Computed values

With r2SCAN + one-dimensional multiphonon theory with HSE06 coupling, we obtain for P on Si's site next to a vacancy of Si in 4H-SiC in P63mc (on the hexagonal site of Si and the quasi-cubic site of Si, net spin 2 μB at charge -1 and 1 μB at charge -2) (remark: the carrier moves to other atoms on the way, and a lower barrier may exist; such values missed their lab check badly, and real capture can be far faster) a direct multiphonon electron capture cross-section at 300 K, charge state -1 of 1.1e-20 cm². Calculations on an interstitial F atom in rhombohedral perovskite LaAlO₃ (under the most favourable growth conditions for the dopant, Δμ_F = -3.3 eV relative to the elemental phase) with r2SCAN with HSE06 band edges (remark: a lower state may be missing; not checked against measurements) yield a charge-state +1 formation energy (EF at the VB maximum) of 1.88 eV, a charge-state 0 formation energy (EF at the VB maximum) of 4.79 eV, a charge-state -1 formation energy (EF at the VB maximum) of 6.80 eV and a formation energy (EF = Eg/2) of 4.14 eV. With r2SCAN+rVV10//rev-vdW-DF2, we obtain for the elementary step Al(C₂H₅)₃F* + RuF₄* → Al(C₂H₅)₂F* + Ru(C₂H₅)F₄* on Al/Ru-terminated RuAl(110) (remark: this method puts whole depositions too far uphill; a bond is so stretched that an adsorbate may be little more than its pieces; the energy of spin polarization is rev-vdW-DF2's; the slab's lower magnetic state isn't used) a surface reaction energy ΔE, each adsorbate in its own cell of -0.21 eV. With HSE06, we obtain for a defect pair of P substituting for Si and Y substituting for Hf in zircon-type HfSiO₄ (minimum-energy configuration at every charge state) (remark: its two charges lie on unlike sites or axes; not checked against measurements) a (−2/0) CTL above the VBM of 6.00 eV, a pressure coefficient of the (0/-2) transition level relative to the valence band maximum of 24 meV/GPa and a pressure dependence of the (0/-2) level depth below EC, d(EC − ET)/dP of 1 meV/GPa. Calculations on Au substituting for Zn in wurtzite ZnO in P6₃mc, hexagonal (overall spin moment 1 μB when the defect charge is +2, 0 μB when it is +1) with DD-r2SCAN yield a configuration coordinate displacement ΔQ for the +2/+1 transition of 2.25 amu^½ Å and a maximum atomic displacement between charge states +2 and +1 of 0.15 angstrom. With HSE06, we obtain for Sc substituting for Hf in ordered Hf₀.₅Zr₀.₅O₂ in P2₁, monoclinic (atomically ordered alloy, each species in equilibrium with its pure elemental phase) (remark: a hybrid suits this metal reservoir poorly; not checked against measurements) a formation energy (EF = Eg/2) of 0.75 eV, an energetically most favorable charge state, Fermi level halfway between VBM and CBM of -1 e, a charge-state +1 formation energy (EF at the VB maximum) of 1.49 eV and a charge-state -1 formation energy (EF at the VB maximum) of 3.62 eV. With r2SCAN+rVV10, we obtain for Bi substituting for Al in ordered AlSb₀.₅As₀.₅ in P4̄m2, tetragonal (chemically ordered alloy) a no. of unpaired e⁻ (charge +2) of 0.0, a no. of unpaired e⁻ (charge +1) of 1, a no. of unpaired e⁻ (charge 0) of 0.0 and a Bi local moment for q = +1 (PAW sphere) of -0.01 μB. With r²SCAN, we obtain for La/V co-substituted Pca2₁ ZrO₂ (La on 3.12% of cation sites, V on 3.12% of cation sites) (mechanically free, single Zr₃₀LaVO₆₄ SQS, monodomain, long axis as 1, polarization as 3, sign of P taken from the fluorite reference) (remark: not checked against measurements) a C11 of 281 GPa, a C22 of 365 GPa, a C33 of 360 GPa, a C23 of 125 GPa, a C13 of 85 GPa and a C12 of 110 GPa. With B2GP-PLYP-D3(BJ)//ωB97X-D3(BJ), we obtain for gaseous W(CO)4(NCMe) (name: (acetonitrile)tetracarbonyltungsten) (remark: not checked against measurements) a vertical ionization energy of 7.98 eV, an ionization energy (adiabatic) of 7.24 eV, a vertical first electron affinity of 0.79 eV and a vertical detachment energy of the anion of 2.06 eV. Calculations on Os₃(CO)₁₀H₂ as a crystalline solid (molecular crystal, space group P1̄, Z = 2 in the primitive cell) with rev-vdW-DF2 yield a density of 3.614 g/cm3 and a wavenumber of the lowest-lying optical phonon at the Brillouin zone center of 22 cm^-1. With HSE06, we obtain for N_O + H near the interface of amorphous SiO₂ on amorphous InGaZnO₄ (3.0 Å from interface 1 on the amorphous InGaZnO₄ side) (remark: one site in one model; the passivant doesn't stay bonded at the defect) a net spin moment of the cell at charge +5 of 1 μB and a max. Hirshfeld spin per atom (N, q = +5) of 0.52 μB. Calculations on Mo substituting for Ti in antiferrodistortive SrTiO₃ (charge +1, spin 1/2, about C1 symmetry, nucleus: O with 1 Ti at 1.93 Å, 1 Mo at 2.00 Å and 2 Sr at 2.70 to 2.76 Å, 2.0 Å from the atom with the most spin) with r2SCAN on HSE06 geometries (remark: some of the distortion may be the host's own) yield a ¹⁷O CQ of -1.61 MHz and an atomic spin population (Voronoi partitioning) of 0.039 electrons.